Relaxed structures from a DFT study of Al on Zr's site near the interface of amorphous ZrO2 on amorphous Al2O3

They can include metastable forms and reference structures, such as a clean host or a free molecule. Learned potentials proposed many of the starting structures, and made any amorphous part.

A periodic cell (Al53O158Zr39, charge -1), relaxed in r2SCAN:
250
Lattice="11 0 0 0 11 0 0 0 23.5601" pbc="T T T"
Al 7.735 5.68 0.027
Al 3.285 7.14 0.043
O 0.702 4.513 0.109
Zr 0.027 6.553 0.155
Zr 4.612 2.292 0.414
Zr 1.084 9.459 0.353
O 2.279 0.147 0.547
O 9.594 3.104 0.489
O 3.731 5.417 0.503
O 7.08 7.218 0.588
Zr 8.095 1.818 0.797
Zr 8.034 8.903 1.044
Zr 4.433 10.009 0.987
O 10.075 8.274 1.052
O 1.681 7.55 1.213
O 4.363 7.784 1.385
O 8.547 10.953 1.411
O 0.82 1.934 1.647
O 7.435 4.942 1.64
O 6.268 9.796 1.708
Zr 5.332 5.826 1.902
O 4.294 1.114 1.97
O 4.979 3.721 1.984
O 10.253 5.851 2.104
Zr 10.945 3.803 2.172
O 0.764 9.757 2.375
O 6.895 1.655 2.524
O 3.323 9.895 2.663
Zr 2.021 0.58 2.759
O 1.585 4.287 3.062
Zr 10.599 8.003 3.085
O 8.441 8.93 3.129
Zr 2.921 7.945 3.187
O 3.877 6.164 3.348
Zr 7.302 10.806 3.342
O 6.596 6.64 3.444
Zr 8.212 5.264 3.495
Zr 5.096 2.45 3.585
O 9.448 3.501 3.578
O 1.254 6.981 3.853
O 3.219 1.605 4.105
O 6.923 3.911 4.328
O 8.912 0.561 4.353
O 9.346 6.894 4.407
O 0.891 0.677 4.465
O 6.112 9.64 4.539
Zr 2.557 5.053 4.6
O 4.333 3.983 4.7
O 10.951 8.91 4.942
O 6.305 1.496 5.045
Zr 7.41 7.962 4.951
O 3.402 8.467 5.069
Zr 8.324 2.399 5.163
O 1.737 3.407 5.614
Zr 10.347 10.737 5.629
Zr 2.224 1.406 5.941
O 7.438 6.007 5.857
O 8.659 9.275 5.913
Zr 5.695 4.832 6.087
Zr 10.781 7.082 6.103
O 10.065 5.01 6.212
O 1.478 5.92 6.215
Zr 4.656 9.424 6.232
O 4.031 0.423 6.322
O 10.039 1.902 6.398
O 4.071 6.007 6.487
O 6.371 8.366 6.707
O 7.642 3.384 6.79
O 1.225 10.833 6.808
O 7.762 0.813 7.027
Zr 5.736 1.434 7.19
O 4.748 3.251 7.196
Zr 0.614 4.062 7.184
O 1.03 8.101 7.505
Zr 8.426 5.132 7.621
Zr 7.701 9.775 7.675
O 9.879 10.474 7.729
Zr 2.765 6.908 7.815
O 9.577 6.981 7.755
O 1.54 2.304 7.868
O 3.708 8.765 8.031
O 5.731 10.487 7.984
O 6.349 5.181 8.089
Zr 9.284 1.508 8.388
O 9.966 3.656 8.488
Zr 0.7 9.865 8.508
O 1.529 5.324 8.58
O 6.277 2.268 8.991
O 3.904 1.102 9.102
Zr 5.067 3.982 9.145
O 8.161 8.647 9.253
O 7.986 0.108 9.524
O 4.111 5.944 9.487
Zr 2.146 1.795 9.724
O 8.587 5.484 9.685
Zr 4.321 10.174 9.656
O 10.852 0.863 9.758
Zr 9.539 7.328 9.884
O 2.134 10.438 9.852
O 3.217 3.595 10.031
O 0.009 8.757 10.127
O 8.698 2.416 10.227
O 2.286 7.396 10.16
O 5.771 8.598 10.18
Zr 2.094 5.335 10.537
O 0.802 3.648 10.668
Zr 9.72 4.073 10.671
O 5.762 0.037 10.944
Zr 6.874 1.728 10.859
O 5.972 3.779 10.99
Zr 4.535 7.248 11.016
Zr 7.408 9.633 10.971
O 10.765 6.028 11.091
O 3.628 9.076 11.447
Al 10.175 0.753 11.453
O 8.594 7.924 11.602
Zr 1.555 9.013 11.566
O 1.933 1.531 11.741
O 8.429 0.458 12.001
O 6.285 6.465 12.099
O 3.286 5.972 12.184
O 8.444 4.39 12.264
Al 6.678 4.723 12.257
O 10.972 10.379 12.278
O 10.445 2.256 12.382
Al 1.009 3.067 12.36
O 6.646 2.109 12.907
Al 10.802 6.279 12.871
Al 7.6 7.391 13.032
O 1.151 7.471 12.98
O 6.992 9.133 13.046
O 0.67 4.736 13.16
Al 2.544 1.195 13.336
O 2.104 10.349 13.463
Al 8.198 1.26 13.647
O 2.315 3.002 13.624
O 4.212 0.676 13.692
O 9.152 6.356 13.694
Al 2.788 6.612 13.78
O 6.696 4.593 14.04
Al 0.285 10.6 14.048
O 3.607 8.168 14.12
Al 5.633 1.548 14.233
Al 8.492 4.538 14.179
Al 3.644 9.98 14.397
O 9.628 0.424 14.487
O 8.756 2.779 14.492
O 4.435 5.832 14.628
O 6.944 0.44 14.706
Al 6.886 9.66 14.746
O 1.008 1.202 14.844
Al 1.543 4.135 14.839
O 6.805 7.364 14.842
Al 4.952 7.506 15.147
Al 10.298 2.133 15.151
O 1.985 5.859 15.222
Al 5.444 4.571 15.268
O 0.012 9.522 15.373
O 5.204 9.488 15.394
O 5.253 2.757 15.527
O 10.862 3.874 15.475
O 8.299 9.197 15.738
O 3.163 10.895 15.905
O 8.475 5.196 15.955
Al 8.241 7.364 16.029
Al 2.187 1.353 16.243
O 2.349 3.187 16.187
Al 9.441 10.543 16.306
O 9.991 7.077 16.415
Al 10.276 5.213 16.616
O 10.033 1.382 16.73
Al 0.07 8.442 16.726
O 4.308 7.316 16.803
O 5.877 4.86 17.024
Al 2.332 6.272 16.976
Al 4.376 10.339 17.16
Al 5.593 2.385 17.311
O 1.654 7.913 17.351
O 7.336 2.864 17.506
Al 7.665 4.683 17.483
O 0.772 5.503 17.515
O 8.088 0.094 17.634
O 5.405 0.704 17.6
O 7.351 7.162 17.599
O 10.352 9.764 17.727
Al 8.68 1.736 17.755
O 2.509 1.544 17.934
Al 5.61 7.62 17.944
Al 2.55 3.392 17.966
O 9.619 4.408 18.122
O 3.219 5.16 18.065
O 5.548 9.335 18.108
O 2.984 10.088 18.347
O 4.45 3.149 18.558
Al 4.934 4.967 18.611
Al 6.861 10.388 18.698
Al 2.138 8.681 18.863
O 1.168 3.541 19.13
Al 0.178 5.048 19.194
O 7.614 5.158 19.218
O 5.302 6.593 19.309
Al 2.682 0.506 19.438
O 9.171 2.112 19.372
Al 8.003 7.04 19.382
Al 10.661 10.403 19.353
O 9.721 6.935 19.628
O 7.644 8.957 19.564
O 0.854 0.632 19.716
Al 8.813 3.898 19.787
O 0.665 9.014 19.794
O 1.125 6.27 20.13
O 3.05 7.945 20.144
O 6.696 0.467 20.212
Al 0.977 2.296 20.374
O 5.337 4.463 20.436
O 2.738 2.009 20.457
O 9.44 10.811 20.546
Al 3.97 3.225 20.557
Al 0.004 7.582 20.58
Al 8.242 1.314 20.7
O 10.258 4.308 20.739
O 3.741 10.65 20.726
Al 2.695 6.324 20.971
O 7.827 3.087 21.052
Al 5.735 6.13 21.138
O 7.241 7.062 21.078
O 2.969 4.537 21.31
Al 7.247 8.803 21.278
Al 5.272 0.318 21.408
Al 3.967 8.897 21.359
O 5.065 2.248 21.563
O 5.657 9.416 21.668
Al 6.361 3.51 21.825
O 4.325 6.977 21.903
O 0.404 2.408 22.071
O 0.058 8.086 22.292
Al 9.486 10.642 22.295
O 8.405 1.016 22.47
Al 10.323 3.871 22.535
O 6.415 5.13 22.551
O 1.938 6.359 22.615
O 8.367 9.299 22.563
O 9.382 5.516 22.955
O 3.099 8.943 23.005
Al 2.464 4.558 23.083
O 0.006 10.966 23.076
O 5.076 0.396 23.198
O 2.726 2.781 23.407
Al 1.23 1.54 23.477
O 6.555 2.761 23.483

A periodic cell (Al53O158Zr39, charge -1), relaxed in r2SCAN:
250
Lattice="11 0 0 0 11 0 0 0 23.5601" pbc="T T T"
O 0.689 4.514 0.13
Zr 0.005 6.566 0.142
Al 3.259 7.141 0.063
Zr 4.601 2.272 0.428
Zr 1.087 9.469 0.405
O 9.594 3.085 0.505
O 3.705 5.414 0.526
O 2.286 0.151 0.59
O 7.077 7.24 0.558
Zr 8.1 1.793 0.823
Zr 4.442 9.991 1.02
O 10.084 8.29 1.056
Zr 8.03 8.918 1.059
O 1.66 7.541 1.233
O 4.355 7.782 1.395
O 8.564 10.942 1.429
O 7.415 4.961 1.617
O 0.835 1.943 1.677
O 6.278 9.816 1.742
Zr 5.31 5.81 1.895
O 4.305 1.103 2.002
O 4.974 3.695 1.998
O 10.215 5.868 2.111
Zr 10.97 3.813 2.162
O 0.773 9.756 2.426
O 6.923 1.63 2.586
O 3.332 9.891 2.703
Zr 2.084 0.617 2.805
O 1.564 4.29 3.125
Zr 10.604 8 3.083
O 8.454 8.92 3.127
Zr 2.918 7.95 3.236
Zr 8.227 5.31 3.439
O 3.873 6.161 3.352
O 6.597 6.658 3.424
Zr 7.331 10.767 3.428
Zr 5.138 2.432 3.606
O 9.455 3.56 3.56
O 1.232 7 3.889
O 3.258 1.659 4.143
O 8.99 0.643 4.262
O 6.925 3.915 4.277
O 9.347 6.915 4.416
O 0.985 0.714 4.516
O 6.069 9.549 4.516
Zr 2.599 5.038 4.633
O 4.381 3.997 4.677
Zr 7.42 7.942 4.926
Zr 8.332 2.466 5.037
O 10.913 8.912 4.98
O 6.428 1.444 5.128
O 3.379 8.404 5.126
Zr 10.396 10.786 5.553
O 1.869 3.405 5.717
O 8.521 9.514 5.749
O 7.471 5.972 5.798
O 4.15 0.321 6.13
Zr 2.335 1.372 6.07
Zr 5.724 4.822 6.054
Zr 10.838 7.125 6.127
O 1.558 5.95 6.229
O 10.025 1.921 6.272
O 10.157 5.124 6.301
Zr 4.679 9.357 6.276
O 4.131 6 6.498
O 6.457 8.303 6.732
O 7.779 3.38 6.765
O 1.267 10.812 6.814
O 4.774 3.251 7.149
Zr 0.721 4.125 7.236
Zr 5.659 1.375 7.277
O 1.021 8.085 7.545
O 7.727 0.809 7.585
Zr 8.453 5.181 7.587
Zr 7.748 9.718 7.617
O 9.879 10.507 7.602
O 9.393 7.224 7.706
Zr 2.819 6.935 7.827
O 1.384 2.276 7.926
O 5.754 10.401 7.993
O 6.387 5.169 8.051
O 3.72 8.736 8.066
Zr 9.479 1.657 8.228
O 3.702 0.972 8.536
O 10.031 3.731 8.475
Zr 0.65 9.873 8.51
O 1.544 5.387 8.621
O 5.965 2.241 9.116
Zr 5.028 4.062 9.1
O 4.111 5.992 9.47
O 8.396 9.199 9.462
O 8.594 5.546 9.627
O 10.684 0.766 9.696
Zr 2.208 1.763 9.777
O 2.053 10.424 9.841
Zr 4.323 10.399 9.78
Zr 9.482 7.399 9.91
O 8.508 2.462 9.957
O 3.184 3.599 9.954
O 0.031 8.695 10.131
O 2.299 7.394 10.254
O 5.817 8.649 10.297
Zr 9.667 4.052 10.648
Zr 2.087 5.325 10.589
O 6.119 0.105 10.665
O 0.77 3.672 10.673
Zr 6.82 1.959 10.924
O 5.88 3.913 11.002
Zr 4.489 7.326 11.005
O 3.728 1.036 11.112
O 10.697 6.031 11.093
Zr 7.412 9.634 11.215
O 3.627 9.147 11.445
Al 10.377 0.749 11.473
O 8.514 7.831 11.62
Zr 1.542 9.002 11.579
O 1.333 1.374 11.686
O 8.457 0.478 11.859
O 10.159 2.401 12.21
O 8.338 4.407 12.196
O 3.309 5.952 12.199
O 6.217 6.547 12.178
Al 6.597 4.826 12.279
O 10.914 10.273 12.335
Al 0.846 3.011 12.358
Al 2.866 1.116 12.692
O 6.66 2.135 12.945
Al 10.803 6.248 12.877
O 1.16 7.429 12.99
Al 7.584 7.349 13.126
O 0.639 4.68 13.17
O 7.05 9.129 13.173
O 2.307 2.854 13.417
O 2.151 10.436 13.364
Al 8.269 1.3 13.586
O 4.313 0.634 13.715
O 9.15 6.305 13.695
Al 2.818 6.616 13.795
O 6.681 4.62 14.048
O 3.616 8.201 14.122
Al 0.355 10.68 14.069
Al 8.47 4.542 14.172
Al 5.671 1.558 14.29
O 9.636 0.447 14.433
Al 3.638 10.031 14.38
O 8.791 2.812 14.483
O 7.019 0.483 14.716
O 4.44 5.872 14.65
Al 1.579 4.058 14.764
Al 6.911 9.727 14.847
O 6.825 7.326 14.9
O 0.883 1.241 14.989
Al 10.284 2.138 15.249
O 1.987 5.814 15.193
Al 4.962 7.546 15.172
Al 5.443 4.607 15.293
O 5.232 9.495 15.429
O 0.032 9.552 15.361
O 5.269 2.797 15.53
O 10.912 3.851 15.519
O 8.318 9.199 15.783
O 3.133 10.841 15.894
O 8.476 5.177 15.972
Al 2.232 1.357 16.149
O 2.455 3.193 16.102
Al 8.241 7.37 16.091
Al 9.464 10.547 16.3
O 9.996 7.077 16.408
Al 10.278 5.194 16.614
Al 0.079 8.452 16.701
O 9.891 1.348 16.759
O 4.325 7.353 16.823
O 5.881 4.883 17.044
Al 2.299 6.249 16.951
Al 4.364 10.32 17.152
Al 5.545 2.398 17.31
O 1.653 7.902 17.334
O 5.316 0.732 17.531
O 7.287 2.854 17.532
Al 7.669 4.66 17.5
O 0.76 5.501 17.524
O 8.027 0.029 17.705
O 7.354 7.177 17.651
O 10.354 9.761 17.721
Al 8.565 1.675 17.802
O 2.471 1.55 17.875
Al 2.539 3.385 17.918
O 3.213 5.162 18.032
Al 5.608 7.632 17.98
O 9.612 4.402 18.136
O 5.539 9.35 18.166
O 2.971 10.079 18.345
O 4.423 3.158 18.564
Al 4.917 4.974 18.612
Al 6.885 10.304 18.805
Al 2.132 8.668 18.853
O 1.174 3.539 19.117
Al 0.169 5.038 19.197
O 7.607 5.136 19.238
O 5.292 6.589 19.336
Al 10.659 10.403 19.346
Al 2.668 0.515 19.396
O 9.119 2.099 19.386
Al 7.991 6.998 19.431
O 0.843 0.639 19.706
O 9.71 6.902 19.655
O 7.639 8.898 19.651
Al 8.807 3.88 19.805
O 0.654 9.004 19.782
O 1.115 6.259 20.136
O 3.032 7.939 20.152
O 6.684 0.448 20.253
O 2.737 2 20.437
Al 0.979 2.301 20.373
O 5.33 4.447 20.442
Al 3.961 3.219 20.55
Al 10.998 7.577 20.576
O 9.441 10.802 20.551
Al 8.231 1.303 20.735
O 10.264 4.274 20.746
O 3.727 10.643 20.724
Al 2.679 6.321 20.983
O 7.832 3.085 21.101
O 7.229 7.002 21.141
Al 5.697 6.104 21.163
O 2.959 4.53 21.32
Al 5.246 0.306 21.425
Al 7.222 8.744 21.357
Al 3.938 8.899 21.372
O 5.045 2.24 21.581
O 5.635 9.391 21.7
Al 6.346 3.488 21.85
O 4.296 6.966 21.922
O 0.415 2.401 22.084
O 0.035 8.081 22.287
Al 9.502 10.622 22.298
O 8.42 0.996 22.494
Al 10.312 3.852 22.545
O 6.353 5.102 22.593
O 1.917 6.353 22.627
O 8.371 9.291 22.583
O 9.367 5.501 22.954
O 3.077 8.94 23.026
Al 2.452 4.553 23.09
O 0.017 10.96 23.092
O 5.052 0.376 23.214
O 2.719 2.78 23.425
Al 1.229 1.532 23.499
O 6.547 2.72 23.507
Al 7.71 5.696 23.557

A periodic cell (Al53O158Zr39, charge -1), relaxed in r2SCAN:
250
Lattice="11 0 0 0 11 0 0 0 23.5601" pbc="T T T"
O 0.71 4.52 0.148
Zr 0.004 6.573 0.149
Al 3.256 7.145 0.087
Zr 4.634 2.256 0.411
Zr 1.105 9.482 0.431
O 9.621 3.079 0.516
O 7.077 7.266 0.493
O 2.308 0.151 0.604
O 3.704 5.423 0.553
Zr 8.132 1.777 0.82
O 10.088 8.302 1.062
Zr 8.018 8.931 1.083
Zr 4.457 9.983 1.061
O 1.656 7.55 1.248
O 4.361 7.776 1.429
O 8.607 10.926 1.395
O 7.412 4.995 1.567
O 0.878 1.961 1.688
O 6.292 9.833 1.787
Zr 5.312 5.805 1.904
O 4.303 1.101 2.006
O 4.992 3.678 1.98
O 10.205 5.869 2.111
Zr 0.013 3.822 2.17
O 0.754 9.806 2.436
O 6.933 1.597 2.558
O 3.32 9.879 2.733
Zr 2.109 0.635 2.837
Zr 10.604 8.07 3.084
O 8.474 8.941 3.141
O 1.556 4.27 3.24
Zr 2.945 7.939 3.302
Zr 8.262 5.348 3.355
O 3.883 6.134 3.384
O 6.632 6.695 3.395
O 9.486 3.597 3.533
Zr 7.384 10.774 3.509
Zr 5.182 2.397 3.565
O 1.209 7.083 3.923
O 9.084 0.732 4.175
O 3.325 1.617 4.194
O 6.964 3.947 4.21
O 9.336 6.942 4.411
O 1.023 0.783 4.535
O 6.051 9.524 4.506
O 4.436 3.942 4.657
Zr 2.677 4.985 4.712
Zr 7.413 7.97 4.929
Zr 8.397 2.52 5.003
O 10.855 8.967 4.996
O 6.54 1.403 5.08
O 3.431 8.377 5.184
Zr 10.437 10.875 5.523
O 8.448 9.703 5.671
O 7.402 6.035 5.826
O 1.986 3.372 5.898
Zr 5.772 4.745 6.031
Zr 10.825 7.124 6.07
O 4.278 0.358 6.176
Zr 2.472 1.361 6.161
O 1.514 5.907 6.195
O 9.991 1.997 6.262
O 10.093 5.131 6.271
Zr 4.715 9.382 6.343
O 4.081 5.884 6.462
O 7.585 3.431 6.681
O 6.499 8.374 6.772
O 1.377 10.79 6.766
O 4.737 3.165 7.104
Zr 5.854 1.443 7.222
Zr 0.637 4.132 7.229
O 1.044 8.061 7.47
O 7.861 0.872 7.623
Zr 8.374 5.245 7.564
O 9.348 7.313 7.624
Zr 7.798 9.803 7.602
O 9.983 10.526 7.591
Zr 2.808 6.893 7.768
O 0.996 2.203 8.026
O 5.797 10.513 8.03
O 6.318 5.13 8.069
O 3.714 8.71 8.062
Zr 9.673 1.659 8.315
O 9.912 3.821 8.437
Zr 0.744 9.821 8.439
O 3.47 1.04 8.563
O 1.439 5.418 8.603
Zr 4.874 4.003 9.047
O 5.999 2.276 9.1
O 4.032 5.97 9.386
O 8.393 9.308 9.472
O 8.543 5.681 9.571
O 3.014 3.593 9.829
Zr 4.26 10.586 9.842
O 10.704 0.724 9.862
Zr 1.916 1.753 9.872
Zr 9.448 7.506 9.866
O 2 10.438 9.882
O 8.614 2.43 9.965
O 0.046 8.688 10.039
O 2.276 7.405 10.22
O 5.777 8.776 10.238
Zr 9.596 4.186 10.556
Zr 2.042 5.325 10.577
O 0.715 3.603 10.652
O 6.011 0.261 10.8
Zr 6.854 2.137 10.925
Zr 4.435 7.395 10.867
O 5.509 3.851 11.036
O 10.718 6.057 11.019
O 3.434 1.11 11.194
Zr 7.311 9.702 11.184
O 3.611 9.199 11.424
Zr 1.53 8.963 11.547
O 8.48 7.874 11.574
Al 10.331 0.523 11.662
O 8.455 0.539 11.805
O 7.896 4.224 11.781
O 0.941 1.44 11.957
O 3.38 6.03 12.105
O 6.141 6.606 12.062
Al 6.285 4.868 12.212
Al 0.781 3.21 12.427
O 10.9 9.999 12.355
O 10.037 3.504 12.547
Al 2.731 1.156 12.829
Al 10.859 6.235 12.807
O 6.616 2.065 12.95
Al 7.547 7.299 13.039
O 1.157 7.47 12.993
O 1.087 4.928 13.059
O 7.036 9.115 13.126
O 9.148 6.082 13.443
O 2.11 10.451 13.397
O 2.257 2.848 13.473
Al 8.575 4.262 13.547
Al 8.203 1.282 13.561
O 9.957 0.854 13.74
Al 2.771 6.574 13.722
O 4.26 0.631 13.765
O 6.774 4.653 13.911
O 3.572 8.165 14.124
Al 0.374 10.698 14.066
Al 5.676 1.485 14.318
Al 3.613 9.997 14.394
O 8.637 2.771 14.532
O 4.509 5.821 14.582
O 7.084 0.383 14.688
Al 1.687 4.075 14.808
O 6.833 7.336 14.841
Al 6.897 9.611 14.83
O 0.887 1.197 15.126
Al 10.281 2.15 15.102
Al 4.934 7.501 15.141
Al 5.594 4.61 15.222
O 2.072 5.821 15.236
O 10.934 3.869 15.373
O 5.213 9.461 15.412
O 10.818 9.683 15.394
O 5.34 2.818 15.469
O 8.257 9.142 15.848
O 3.085 10.758 15.925
O 2.492 3.163 16.142
O 8.451 5.332 16.084
Al 8.234 7.241 16.1
Al 2.246 1.311 16.214
O 10.057 7.107 16.279
O 9.642 1.199 16.47
Al 10.255 5.199 16.545
Al 9.331 10.395 16.55
Al 0.097 8.474 16.653
O 4.347 7.326 16.817
O 5.889 4.854 17.029
Al 2.306 6.253 16.97
Al 4.368 10.308 17.147
Al 5.535 2.433 17.255
O 1.659 7.923 17.322
O 5.289 0.761 17.357
O 7.278 2.834 17.534
Al 7.678 4.632 17.496
O 0.742 5.496 17.485
Al 8.534 1.641 17.739
O 7.348 7.222 17.682
O 10.376 9.687 17.817
O 8.039 10.963 17.818
O 2.486 1.528 17.926
Al 2.572 3.369 17.943
Al 5.614 7.639 17.984
O 9.655 4.314 18.099
O 3.206 5.17 18.069
O 5.544 9.366 18.195
O 2.994 10.071 18.38
O 4.425 3.15 18.549
Al 4.922 4.971 18.595
Al 2.147 8.658 18.864
Al 6.914 10.215 18.908
O 1.198 3.533 19.118
Al 0.173 5.021 19.158
O 7.652 5.109 19.223
O 9.145 2.03 19.32
O 5.318 6.578 19.338
Al 2.68 0.499 19.439
Al 8.002 6.956 19.438
Al 10.7 10.369 19.427
O 9.733 6.859 19.624
O 0.855 0.633 19.746
O 7.665 8.837 19.725
Al 8.843 3.821 19.756
O 0.699 8.979 19.842
O 1.129 6.228 20.127
O 3.059 7.915 20.149
O 6.689 0.417 20.27
Al 0.993 2.313 20.39
O 5.347 4.424 20.418
O 2.749 1.995 20.465
Al 3.977 3.21 20.559
Al 0.005 7.534 20.574
O 9.451 10.769 20.581
Al 8.258 1.266 20.709
O 10.28 4.216 20.732
O 3.738 10.626 20.758
O 7.838 3.039 21.035
Al 2.688 6.306 20.985
Al 5.694 6.072 21.159
O 7.257 6.932 21.173
O 2.985 4.524 21.336
Al 5.264 0.275 21.447
Al 7.234 8.669 21.427
Al 3.951 8.87 21.388
O 5.059 2.219 21.587
O 5.651 9.358 21.706
Al 6.377 3.454 21.828
O 4.309 6.951 21.931
O 0.447 2.404 22.107
O 0.004 8.045 22.281
Al 9.506 10.614 22.335
O 8.444 1.005 22.483
Al 10.329 3.844 22.552
O 6.339 5.06 22.581
O 1.927 6.356 22.632
O 8.376 9.287 22.612
O 9.379 5.486 22.939
O 3.095 8.931 23.045
Al 2.47 4.554 23.1
O 0.041 10.953 23.092
O 5.078 0.349 23.234
O 2.752 2.784 23.435
Al 1.262 1.534 23.513
O 6.58 2.699 23.491
Al 7.702 5.718 23.492
